According to PBE-D3, Zr in siliceous MER zeolite containing 2 Ge has a binding of CH3CN of 89.8 kJ/mol, a density of 2.08 g/cm³ and a largest sphere that passes of 2.1 Å.